First-principles data

Zr(NMe2)4 adsorbed on hydroxylated monoclinic HfO2(001), with 7.6 bridging OH per nm², undissociated, 0.95 molecules/nm²; r2SCAN+rVV10 (remark: at best metastable, as a reacted form is lower in r2SCAN+rVV10); net Bader charge on the adsorbate 0.12 e; vacuum level shift on adsorption -0.67 eV
adsorbed Ir(CH2CHCH2)(CO)3 on Ir(111) with preadsorbed NH at 5.6 per nm², 1.61 nm² surface supercell; rev-vdW-DF2 (remark: a bond is so stretched that an adsorbate may be little more than its pieces; a ligand is bound by another atom than usual; the layer rearranges into a higher form than its reference, and a lower one may exist; an adsorbed state may be short-lived; the layer has a lower arrangement that the search missed; the search may have missed a lower arrangement of the layer); net Bader charge on the adsorbate -0.69 e; work function change on adsorption 0.26 eV; highest harmonic wavenumber of the adsorbate 3138 cm-1
SiH3SiH2SiH2 adsorbed on Co/Si-terminated CoSi2(110); rev-vdW-DF2 (remark: a bond is so stretched that an adsorbate may be little more than its pieces; some starts fell apart, so it may be short-lived); net Bader charge on the adsorbate -0.02 e; work function change on adsorption (one adsorbate per 1.21 nm²) -0.11 eV; highest harmonic wavenumber of the adsorbate 2118 cm-1
CH3CH2I adsorbed on F-precovered Rh(111) with 9.9 F atoms per nm², 1.01 nm² surface supercell; rev-vdW-DF2; net Bader charge on the adsorbate 0.61 e; work function change on adsorption -1.76 eV; highest harmonic wavenumber of the adsorbate 3077 cm-1